DFT results

Calculations on the N(O)-V(La) associate in hexagonal La2O3 (charge -3, spin 1/2, on the O site with 6 La at a mean 2.73 Å, about C1 symmetry, nucleus: La with 6 O at 2.28 to 2.84 Å and 1 N at 2.73 Å, 2.73 Å from the atom with the most spin, mean of 2 alike) with DFT-HSE06 (remark: the isotropic part lacks core polarization) yield a smallest-magnitude principal value of the HFC tensor A(¹³⁹La) of -9.57 MHz, a principal ¹³⁹La hyperfine coupling of second-largest magnitude of -17.0 MHz and a largest-magnitude principal value of the HFC tensor A(¹³⁹La) of -20.7 MHz.
With DFT-HSE06, we obtain for the La(Hf)-Mg(Hf) associate in ferroelectric orthorhombic HfO2 (charge 0, spin 1/2, about C1 symmetry, nucleus: La with 8 O at 2.19 to 2.99 Å, part of the defect, 4.04 Å from the atom with the most spin) (remark: the electron may be partly the host's own; the isotropic part lacks core polarization) a smallest-magnitude principal value of the HFC tensor A(¹³⁹La) of -0.60 MHz, a principal ¹³⁹La hyperfine coupling of second-largest magnitude of -0.86 MHz and a largest-magnitude principal value of the HFC tensor A(¹³⁹La) of 2.91 MHz.
Calculations on the Cl(O)-La(Zr) associate in monoclinic ZrO2 (charge -1, spin 1/2, on the O site with 3 Zr at a mean 2.09 Å, about C1 symmetry, nucleus: La with 6 O at 2.24 to 2.47 Å and 1 Cl at 2.78 Å, part of the defect, 3.66 Å from the atom with the most spin) with DFT-HSE06 (remark: hardly checked against measurements for such a metal; the isotropic part lacks core polarization) yield a smallest-magnitude principal value of the HFC tensor A(¹³⁹La) of -1.29 MHz, a principal ¹³⁹La hyperfine coupling of second-largest magnitude of -3.08 MHz and a largest-magnitude principal value of the HFC tensor A(¹³⁹La) of -3.39 MHz.
Calculations on the La(Zr)-Sc(Hf) associate in HfZrO4 (space group Pc) (polar orthorhombic phase, Hf and Zr in alternate (001) planes, charge -1, spin 1/2, about C1 symmetry, nucleus: La with 8 O at 2.30 to 2.93 Å, part of the defect, 2.31 Å from the atom with the most spin) with DFT-HSE06 (remark: this charge is never the stable one; the isotropic part lacks core polarization) yield a smallest-magnitude principal value of the HFC tensor A(¹³⁹La) of 88.3 MHz, a principal ¹³⁹La hyperfine coupling of second-largest magnitude of 89.0 MHz and a largest-magnitude principal value of the HFC tensor A(¹³⁹La) of 234 MHz.